compound, space group, case, functional, calculated smallest direct gap [eV]
Al2CO, P-6m2, "(11-20) surface, 10.4 Å film", r2SCAN, 2.780
Ga₂CS, "R3m, No. 160", -, PBE, 1.013